First-principles data

1. Mo(110) (bare) against a-Si3N4 terminated by NH2 at 4.3 per nm² and NH at 4.3 per nm², initial uptake of bis(tert-butylimido)bis(dimethylamido)molybdenum after the inhibitor 3-hexyne (100 Pa; a full layer wherever it stays), precursor partial pressure 10 Pa: transition-state theory on optB88-vdW//r²SCAN+rVV10 (no better than guessing on published processes) (remark: r2SCAN+rVV10 missed its lab check on sticking probabilities; first steps on ideal surfaces, not a film's selectivity; one patch of a glass that a learned potential made; the slab has a lower form; this approach missed its lab check on selectivity; uptake on Mo(110) is rough) log10 of the uptake rate on Mo(110) over that on Si3N4 (150 °C) -42.0, log10 of the uptake rate on Mo(110) over that on Si3N4 (250 °C) -34.4, log10 of the uptake rate on Mo(110) over that on Si3N4 (350 °C) -29.2